| Compound | Symmetry | Case | Theory | Mean outward shift of the defect site's first shell of neighbours [Å] | Largest shift of a host atom [Å] |
|---|---|---|---|---|---|
| IrPtO4 | P-3m1 | neutral missing Pt atom, calculated in a cell of 24 atoms | PBE+D3(BJ) | 0.171 | 0.191 |
| cubic BAs | F-43m | neutral As vacancy, 32-atom cell | GGA-PBEsol | 0.105 | 0.105 |
| Cd4Se3S | P-43m | neutral missing Se atom, calculated in a cell of 32 atoms | GGA-PBEsol | -0.483 | 0.484 |
| RuAl2 | Fddd | neutral missing Al atom, calculated in a cell of 24 atoms | GGA-PBEsol | -0.080 | 0.276 |
| ZrTiHf2C2N2 | P4/mmm | neutral Hf vacancy, 32-atom cell | r²SCAN | 0.064 | 0.157 |
| In3GaSbP3 | R3m | neutral missing Ga atom, calculated in a cell of 32 atoms | r²SCAN | -0.497 | 2.137 |
| Ge2SbAsTe5 | P3m1 | neutral antisite Sb on the As sublattice, calculated in a cell of 36 atoms | rev-vdW-DF2 | 0.107 | 0.134 |
| RuCuAl4 | R-3m | neutral missing Cu atom, calculated in a cell of 24 atoms | GGA-PBE | -0.013 | 0.018 |
| Sn2Ge3Si3 | P1 | neutral antisite Ge on the Sn sublattice (next to 2 Ge, 1 Si and 1 Sn), calculated in a cell of 32 atoms | GGA-PBEsol | -0.132 | 0.135 |
| Mg2Cd2SeTe3 | Pmmm | neutral Se-on-Te antisite (next to 2 Cd and 4 Mg), 32-atom cell | r²SCAN | -0.145 | 0.402 |
| As2S3 (arsenic(III) sulfide) | C2/m | neutral missing S atom (site 3 of 3), calculated in a cell of 30 atoms | PBE+D3(BJ) | -0.113 | 0.343 |
| WMoSTe3 | P3m1 | neutral missing Mo atom, calculated in a cell of 24 atoms | rVV10 | -0.012 | 0.174 |